{"compound": "SiC", "space_group": "Imm2", "system": "Al substituting for Si, under -3% of biaxial strain in the (110) plane, 1 in 16", "method": "DFT (LDA)", "remark": "doubtful: it includes the strain energy of another functional's geometry", "substitution energy E_sub [eV]": 1.96}
{"compound": "TiMoS4", "space_group": "P-6m2", "system": "Bi substituting for S (next to 3 Ti), 1 in 16", "method": "DFT (LDA)", "remark": "doubtful: it includes the strain energy of another functional's geometry", "substitution energy E_sub [eV]": 1.86}
{"compound": "NiTeSe", "space_group": "P3m1", "system": "point defect Fe_Ni, 1 in 9", "method": "rev-vdW-DF2", "substitution energy E_sub [eV]": 0.32}
{"compound": "HfNb2CN2", "space_group": "P-3m1", "system": "Ta substituting for Hf, 1 in 4", "method": "DFT (PBEsol)", "substitution energy E_sub [eV]": 1.76}
{"compound": "C15 ZrV2", "space_group": "Fd-3m", "system": "point defect Mo_Zr, 1 in 8", "method": "SCAN", "remark": "doubtful: it includes the strain energy of another functional's geometry", "substitution energy E_sub [eV]": -0.17}
{"compound": "TaNbMo4P6", "space_group": "Cm", "system": "point defect S_P (site 2 of 3), 1 in 12", "method": "PET-OMAD-S (machine-learned potential)", "substitution energy E_sub [eV]": 0.36}
{"compound": "Hf2TiC3", "space_group": "I4/mmm", "system": "point defect N_C (next to 5 Hf and 1 Ti), 1 in 15", "method": "PET-MAD-S 1.6 (machine-learned potential)", "substitution energy E_sub [eV]": -2.38}
{"compound": "Pb2CSe2", "space_group": "I-4m2", "system": "point defect P_C, 1 in 5", "method": "revPBE+D3(BJ)", "remark": "doubtful: it includes the strain energy of another functional's geometry", "substitution energy E_sub [eV]": -2.18}
{"compound": "Zn5S3Se2", "space_group": "Cm", "system": "point defect Cl_S (site 2 of 3), 1 in 9", "method": "DFT (LDA)", "remark": "doubtful: it includes the strain energy of another functional's geometry", "substitution energy E_sub [eV]": 1.63}
{"compound": "AgAuF4", "space_group": "Fmmm", "system": "Pb substituting for Ag, 1 in 4", "method": "r2SCAN+D3(BJ)", "remark": "doubtful: it includes the strain energy of another functional's geometry", "substitution energy E_sub [eV]": -2.78}
{"compound": "Mg14ZnGa", "space_group": "Amm2", "system": "Ag substituting for Mg (site 7 of 7), 1 in 28", "method": "DFT (PBE)", "remark": "doubtful", "substitution energy E_sub [eV]": -0.48}
{"compound": "HfWO4", "space_group": "Cmmm", "system": "vanadium replacing W, 1 in 4", "method": "PET-MAD-S 1.6 (machine-learned potential)", "substitution energy E_sub [eV]": -2.62}
{"compound": "ZrTaC2", "space_group": "P-3m1", "system": "V substituting for Zr (site 2 of 2), 1 in 9", "method": "DFT (PBEsol)", "substitution energy E_sub [eV]": 1.52}
{"compound": "ScAlAs2", "space_group": "R-3m", "system": "point defect Sn_Al, 1 in 7", "method": "vdW-DF", "remark": "doubtful: it includes the strain energy of another functional's geometry", "substitution energy E_sub [eV]": 1.20}
{"compound": "GaAlAs2", "space_group": "P3m1", "system": "point defect Pb_Ga (site 2 of 3), 1 in 9", "method": "optB88-vdW", "remark": "doubtful: it includes the strain energy of another functional's geometry", "substitution energy E_sub [eV]": 1.60}
{"compound": "SiGe", "space_group": "P3m1", "system": "point defect Sb_Ge (next to 4 Si), 1 in 16", "method": "DFT (r2SCAN)", "remark": "doubtful: it includes the strain energy of another functional's geometry", "substitution energy E_sub [eV]": 1.12}
{"compound": "ST12 germanium", "system": "point defect Sb_Ge (site 1 of 2), 1 in 24", "method": "DFT (PBE)", "remark": "doubtful", "substitution energy E_sub [eV]": 0.47}
{"compound": "HgZnTe2", "space_group": "R3m", "system": "Sb substituting for Zn, 1 in 7", "method": "DFT (r2SCAN)", "remark": "doubtful", "substitution energy E_sub [eV]": 2.23}
{"compound": "Ga4Al2As5N", "space_group": "Pm", "system": "point defect Hg_Ga (site 2 of 4), 1 in 8", "method": "DFT (PBEsol)", "substitution energy E_sub [eV]": 1.54}
{"compound": "Cs3AlO3", "space_group": "P21/c", "system": "P substituting for O (site 2 of 3), 1 in 12", "method": "DFT (r2SCAN)", "remark": "doubtful: it includes the strain energy of another functional's geometry", "substitution energy E_sub [eV]": 5.04}
{"compound": "defect chalcopyrite CdAl2Te4", "system": "point defect Zn_Al (site 2 of 2), 1 in 10", "method": "DFT (PBE)", "substitution energy E_sub [eV]": 1.01}
{"compound": "Al4PAs3", "space_group": "Pmm2", "system": "point defect Ge_P, under -2.4% of biaxial strain in the (001) plane, 1 in 4", "method": "DFT (LDA)", "remark": "doubtful: it includes the strain energy of another functional's geometry", "substitution energy E_sub [eV]": 2.16}
{"compound": "RhCuAl4", "space_group": "I422", "system": "point defect Zn_Al, 1 in 16", "method": "PET-MAD-S 1.6 (machine-learned potential)", "substitution energy E_sub [eV]": 0.42}
{"compound": "GeSi4", "space_group": "Cm", "system": "point defect Sb_Si (site 1 of 8), 1 in 24", "method": "DFT (PBEsol)", "remark": "doubtful: it includes the strain energy of another functional's geometry", "substitution energy E_sub [eV]": 1.01}
{"compound": "α-silicon nitride", "system": "point defect O_N (site 3 of 4), 1 in 16", "method": "DFT (PBE)", "substitution energy E_sub [eV]": 0.80}
{"compound": "NaNbO3", "space_group": "R3c", "system": "F substituting for O, 1 in 18", "method": "SevenNet-l3i5+D3(BJ) (machine-learned potential)", "substitution energy E_sub [eV]": -0.92}
{"compound": "half-Heusler ScAuSn", "system": "point defect Bi_Sn, 1 in 8", "method": "DFT (r2SCAN)", "remark": "doubtful: it includes the strain energy of another functional's geometry", "substitution energy E_sub [eV]": 0.99}
{"compound": "Ti8C5", "space_group": "R-3m", "system": "point defect B_C (site 3 of 3), 1 in 10", "method": "DFT (r2SCAN)", "substitution energy E_sub [eV]": 1.37}
{"compound": "In2Al2AsSb3", "space_group": "Pmm2", "system": "Mg substituting for In (next to 2 As and 2 Sb), 1 in 8", "method": "DFT (r2SCAN)", "remark": "doubtful: it includes the strain energy of another functional's geometry", "substitution energy E_sub [eV]": 0.06}
{"compound": "Ge3Si", "space_group": "P-4m2", "system": "Ga substituting for Si, 1 in 16", "method": "DFT (r2SCAN)", "remark": "doubtful", "substitution energy E_sub [eV]": 0.06}
{"compound": "CdMgSSe", "space_group": "Pmm2", "system": "point defect As_S, 1 in 8", "method": "PET-OMat-S (machine-learned potential)", "substitution energy E_sub [eV]": 2.33}
{"compound": "SnGeSeTe", "space_group": "R3m", "system": "point defect I_Te, 1 in 7", "method": "DFT (PBE)", "remark": "doubtful", "substitution energy E_sub [eV]": 0.16}